Simulation summary

With rev-vdW-DF2, we obtain for atomic S on the ferromagnetically ordered Co(0001) surface (S at 2.1 at./nm², strongest binding site) a S z-coordinate relative to the top atoms of the clean slab (positive towards vacuum) of 1.67 Å, a nearest-neighbor S–Co distance of 2.18 Å, an AIM atomic charge q_S of -0.49 e and a Δm_tot of the slab of -0.5 μ_B.